SiO2/4H-SiC (polar faces, model 4), C atom (bonded to 1 C at 1.57 Å and 3 Si at 1.94 to 1.95 Å; 1.7 Å from the defect's centre; 3.2 Å into the 4H-SiC from the interface at the C face (000-1) of 4H-SiC) at a Si vacancy (charge +1; spin moment 1 μB; 3.9 Å into the 4H-SiC from the interface at the C face (000-1) of 4H-SiC) in a stack by HSE06 (remark: one small model of the interface; atoms move off their sites) => ground-state IAO charge of C -0.74 e